The (010) surface of Pb6Se5 [C2/m] (6.3 Å film) was studied in HISS, where its theoretical band-gap energy equals 0.25 eV. Within r²SCAN, a neutral Al vacancy (site 1 of 2) in MgLa12Al3 [#123] (32-site supercell) is found to have a DOS within ~0.4 eV of EF of 1.297 states/eV per atom. Within M06-SX, Sr8Bi3SbO2 [Amm2] (remark: doubtful: it includes the strain energy of another functional's geometry) is found to have an E_mix (ref. Sr4Bi2O and Sr4Sb2O, both I4/mmm) of 0.599 meV per atom. Within PBEsol, a neutral Ga vacancy in LaNi3GaB [#162] (36-site supercell) is found to have a DOS within ~0.4 eV of EF of 0.574 states/eV per atom. Within PBEsol, Cu4CrFeSn2S8 [#119] is found to have a theoretical band-gap energy of 0.00 eV. The (111) face of L12 AgCu3 [#221] (6.4 Å thick film) was studied in PBEsol, where its WF equals 4.89 eV. A neutral native S interstitial in Y3AsS2 [#71] (30-site supercell) was studied in LDA, where its DOS within ~0.4 eV of EF equals 0.326 states/eV per atom. An In-on-Al substitution in Pd2Au2Al [#139] (substituted fraction x = 1/5) was studied in HSE06, where its DOS within ~0.4 eV of EF equals 0.251 states/eV per atom. Within WC, the (010) face of Sc5SeS5 [#2] (10.9 Å thick film) (remark: doubtful: it includes the strain energy of another functional's geometry) is found to have a γ_surf of 1.61 J/m². Ir4Pd5 [#139] was studied in r²SCAN+rVV10, where its volume per atom equals 14.3 Å^3/atom. Within r²SCAN+SOC, a Tl-on-Al substitution (next to 10 Al and 2 Si) in Al8Si [#139] (substituted fraction x = 1/64) (remark: doubtful: it includes the strain energy of another functional's geometry) is found to have a substitutional energy of 1.60 eV. The (110) surface of cubic BAs [F-43m] (22.0 Å film) was studied in PBEsol, where its γ_surf equals 1.71 J/m².